Computed values

DFT-r2SCAN gives ordered Mg₀.₅Cd₀.₅S₀.₅Te₀.₂₅Se₀.₂₅ (Pm) a calculated band-gap energy of 1.71 eV.
DFT-PBEsol predicts that a neutral Pd-on-Ag antisite in PdAu9Ag2 (P4/mmm) (24-atom cell) has an electronic DOS in a window of about ±0.4 eV centered on the Fermi energy of 0.314 states/eV per atom.